DFT results

Q: What does r2SCAN-D4/SMD//B3LYP-D4 give for hydrolytic Hf–N bond scission by H2O in aqueous solution (oxidised hafnium nitride surface modelled as a Hf(OH)3-NH2 cluster) (microsolvated by 3 additional waters, hydrolysis in pure water) (remark: this method missed its lab check; the metal has fewer neighbors than in many solids, so may react far more easily than its film; the metal may hold too few waters; ωB97M-V's barriers on metals are below measured ones)?
A: The Gibbs energy barrier at 25 °C (largest rise from the reactants or any minimum reached first) is 51.3 kJ/mol and the log10 of the Eyring rate per bond in s⁻¹ (25 °C, in pure water) is 3.8.

Task: estimate the r2SCAN-D4//ωB97X-D3(BJ) result for the gas-phase ion-pair formation e⁻ + HfCp2Br → HfCpBr⁺ + Cp⁻ + e⁻ (remark: not checked against measurements).
Answer: thermochemical threshold energy at 0 K 9.22 eV

Task: estimate the ωB97M-V//ωB97X-D3(BJ) result for the reaction MoCl5(SH)(g) → MoCl4(SH)(g) + Cl(g) (remark: not checked against measurements).
Answer: bond dissociation energy at 0 K 0.79 eV

Task: estimate the PBE0-D3(BJ)//ωB97X-D3(BJ) result for the gas-phase dissociation PH2(vinyl) → PH2 + C2H3 (remark: not checked against measurements).
Answer: bond dissociation energy at 0 K 3.36 eV

Q: What does HSE06 on r2SCAN geometries give for an In atom (bonded to 6 O; 2.54 Å from the defect) at interstitial H (charge +1; as a hydroxyl; nearest metals In at 2.5 Å, In at 2.8 Å, In at 2.9 Å, In at 3.1 Å and In at 3.1 Å) in amorphous In-Ga-Zn-O (In:Ga:Zn = 3:1:1) (remark: such values missed their lab check, which had only other elements; a learned potential made the glass)?
A: The quadrupole coupling C_Q of ¹¹⁵In is 206 MHz.

Task: estimate the LDA result for wurtzite Al0.67Sc0.33N with 4.17% In on the cation sublattice (zero stress, one Al30Sc16In2N48 special quasirandom structure (SQS)).
Answer: static permittivity perpendicular to c (at fixed strain) 9.93 and static permittivity along c (at fixed strain) 13.82

Task: estimate the PBEsol result for wurtzite AlN with 4.17% Ca and 2.08% V on the cation sublattice (single-domain, fully relaxed Al45Ca2VN48 supercell, one special quasi-random structure) (remark: the same calculation in r2SCAN+rVV10 missed its lab check).
Answer: piezoelectric constant d33 7.2 pm/V, piezoelectric constant d31 -2.9 pm/V, piezoelectric constant d15 -3.3 pm/V and piezoelectric constant d33,f of a clamped film (along c) 5.15 pm/V

Task: estimate the ωB97M-V/SMD//B3LYP-D4 result for aqueous SiF-Si at a corner of a ten-atom cage cut from silicon and capped with H, as on a (111) face (prior to attack on the bond marked by the dash).
Answer: Si-Si Wiberg bond order (bond to the leaving group) 0.96, intrinsic atomic orbital charge on the central Si 0.58 e, intrinsic atomic orbital charge on the leaving Si 0.20 e, HOMO energy -9.364 eV and LUMO energy (may be a diffuse state) -0.008 eV